Calculated properties

- Pd2Si (P-62m, no. 189), C_i diffusion, at the highest saddle for diffusion along [001], C next to 1 Si and 4 Pd, host Si displaced off the lattice sites: r2SCAN meta-GGA minimum C-Si distance 1.76 Å, minimum C-Pd distance 2.03 Å, off-center displacement of C from the vacancy at the nearest ideal Si site 1.21 Å